PBE+D3(BJ) gives AuBiSeTe (No. 160) a mean atomic volume of 32 Å³/atom.